Calculated properties

PrScCl6 (P-6) was studied in r2SCAN+rVV10, where its minimum optical vibrational frequency equals 84 cm^-1, its ω_min of the polar optical modes equals 84 cm^-1 and its width of the range with a negative dielectric constant within the 30–330 cm⁻¹ window equals 55 cm^-1.
Within r2SCAN+rVV10, ScC2O3 (C2/m) is found to have a minimum optical vibrational frequency of 90 cm^-1, a maximum zone-center phonon frequency with LO-TO splitting of 1860 cm^-1, a total hyperbolic bandwidth of 594 cm^-1 and an ω_min of the polar optical modes of 105 cm^-1.
Nb2Mo2O11 (C2) was studied in r2SCAN+rVV10, where its minimum optical vibrational frequency equals 50 cm^-1 and its maximum zone-center phonon frequency with LO-TO splitting equals 1000 cm^-1.
Within r2SCAN+rVV10, anti-K2NiF4-type K4OBr2 is found to have a minimum optical vibrational frequency of 53 cm^-1, a maximum zone-center phonon frequency with LO-TO splitting of 350 cm^-1 and a frequency of K vibrating in phase with its periodic images of 126 cm^-1.
PbC4O4 (C2/m) was studied in r2SCAN+rVV10, where its minimum optical vibrational frequency equals 63 cm^-1, its maximum zone-center phonon frequency with LO-TO splitting equals 1811 cm^-1, its total hyperbolic bandwidth equals 365 cm^-1 and its ω_min of the polar optical modes equals 63 cm^-1.
K2PdBr6 (I4/m) was studied in r2SCAN+rVV10, where its minimum optical vibrational frequency equals 36 cm^-1, its maximum zone-center phonon frequency with LO-TO splitting equals 261 cm^-1, its total hyperbolic bandwidth equals 30 cm^-1 and its ω_min of the polar optical modes equals 78 cm^-1.
Within r2SCAN+rVV10, tetragonal AgI (P4/nmm) is found to have a minimum optical vibrational frequency of 31 cm^-1, a maximum zone-center phonon frequency with LO-TO splitting of 135 cm^-1 and a frequency of Ag vibrating in phase with its periodic images of 73 cm^-1.
Within r2SCAN+rVV10, HfS2 (Pnma) is found to have a minimum optical vibrational frequency of 49 cm^-1 and a maximum zone-center phonon frequency with LO-TO splitting of 374 cm^-1.
NaN3 (R-3m) was studied in r2SCAN+rVV10, where its minimum optical vibrational frequency equals 126 cm^-1, its maximum zone-center phonon frequency with LO-TO splitting equals 2277 cm^-1 and its frequency of Na vibrating in phase with its periodic images equals 195 cm^-1.
ZrBr2 (P63/mmc) was studied in r2SCAN+rVV10, where its minimum optical vibrational frequency equals 20 cm^-1 and its maximum zone-center phonon frequency with LO-TO splitting equals 276 cm^-1.
Cs2Na2ZrTe4 (C222) was studied in r2SCAN+rVV10, where its minimum optical vibrational frequency equals -9 cm^-1 and its maximum zone-center phonon frequency with LO-TO splitting equals 248 cm^-1.
Within r2SCAN+rVV10, TaO2I (Imm2) is found to have a minimum optical vibrational frequency of -23 cm^-1 and a maximum zone-center phonon frequency with LO-TO splitting of 792 cm^-1.